Computed values

trigonal Mg<sub>4</sub>CdSe<sub>5</sub> (magnesium cadmium selenide) (P3m1), Se vacancy, crystallographic site 1a located at 0, 0, 0.72; r²SCAN+rVV10 with HSE06 band edges; number of unpaired electrons (q = +2) 0.00; number of unpaired electrons (q = 0) 0.00; number of unpaired electrons (q = -1) 1; number of unpaired electrons (q = -2) 0.00
orthorhombic Sr<sub>2</sub>MgBiSb (strontium magnesium bismuth antimonide) (Cmc2<sub>1</sub>), C-on-Bi substitution; r²SCAN+rVV10 with HSE06 band edges (remark: further charges may be stable); number of unpaired electrons (q = 0) 1; number of unpaired electrons (q = -1) 0.00
KZn2(BO3)Cl2 (No. 155), Li-on-Zn substitution (Li_Zn); r²SCAN with HSE06 band edges (remark: further charges may be stable); number of unpaired electrons (q = 0) 1; number of unpaired electrons (q = -1) 0.00
BaMg(CO3)2 (R-3), Li on Mg's site; r²SCAN with HSE06 band edges (remark: further charges may be stable); number of unpaired electrons (q = 0) 1; number of unpaired electrons (q = -1) 0.00